DFT results

We ran r2SCAN+D3(BJ) on Mo₃ReS₆Se₂ (#8) (+3% shear deformation between [100] and [010]) and found that its average DOS within approximately ±0.4 eV of the Fermi level is 0.259 states/eV per atom, its E$_{strain}$ is 1.046 meV atom⁻¹ and its shear stress is 0.589 GPa.

We ran DFT (r2SCAN) on Nb$_{5}$Mn$_{5}$Si$_{6}$ (P31m) (at 2 GPa) and found that its average DOS within approximately ±0.4 eV of the Fermi level is 0.536 states/eV per atom, its spin polarization around the Fermi energy is -5.38 % and its maximum local spin moment is 3.540 μB.

When W3ReS8 (Pmm2) (-2.4% uniaxial strain along [001]) is calculated with DFT-LDA, the average DOS within approximately ±0.4 eV of the Fermi level is 0.233 states/eV per atom.

We ran DFT-LDA on TaSnS$_{4}$ (P$\bar{3}$m1) (remark: doubtful) and found that its average DOS within approximately ±0.4 eV of the Fermi level is 0.393 states/eV per atom.

We ran AM05 on HfZr$_{2}$N$_{3}$ (P$\bar{6}$m2) ((0001) in-plane biaxial strain of +1%) and found that its average DOS within approximately ±0.4 eV of the Fermi level is 0.238 states/eV per atom.

We ran DFT-LDA on ordered SnSSe$_{0.5}$Te$_{0.5}$ (P3m1) and found that its average DOS within approximately ±0.4 eV of the Fermi level is 0.285 states/eV per atom.

When HfTaSi (Pnma) (using the HfMoSi cell parameters) is calculated with DFT (PBE), the average DOS within approximately ±0.4 eV of the Fermi level is 0.491 states/eV per atom.

When TaVCN (P31m) (under uniaxial strain of -0.75% in the [11$\bar{2}$0] direction) is calculated with DFT (r2SCAN), the average DOS within approximately ±0.4 eV of the Fermi level is 0.600 states/eV per atom, the E$_{strain}$ is 0.910 meV atom⁻¹ and the axial stress under uniaxial loading (tensile positive) is -3.721 GPa.

When Sc$_{3}$Co$_{2}$Ge$_{3}$ (Cmcm) ((001) biaxial strain, ε$_{∥}$ = +2%, ε$_{⊥}$ = 0) is calculated with LAK, the average DOS within approximately ±0.4 eV of the Fermi level is 0.596 states/eV per atom.

When WMoSe2Te2 (Pm) (+1% uniaxial strain along [100]) is calculated with rev-vdW-DF2, the average DOS within approximately ±0.4 eV of the Fermi level is 0.317 states/eV per atom, the E$_{strain}$ is 1.083 meV atom⁻¹ and the axial stress under uniaxial loading (tensile positive) is 1.437 GPa.

We ran DFT (PBEsol) on MgMn$_{4}$S$_{6}$ (R$\bar{3}$) ((0001) biaxial strain, ε$_{∥}$ = -3.6%, ε$_{⊥}$ = 0) and found that its average DOS within approximately ±0.4 eV of the Fermi level is 0.600 states/eV per atom, its spin polarization around the Fermi energy is 0.30 %, its maximum local spin moment is 2.612 μB, its E$_{strain}$ is 15.19 meV atom⁻¹ and its average of the two in-plane principal stresses (tension taken as positive) is -4.526 GPa.

When CoNi$_{3}$Si$_{8}$ (Cmmm) (+6.75% [100]/[001] shear strain) is calculated with DFT (r2SCAN), the average DOS within approximately ±0.4 eV of the Fermi level is 0.168 states/eV per atom, the E$_{strain}$ is 10.62 meV atom⁻¹ and the shear stress is 3.708 GPa.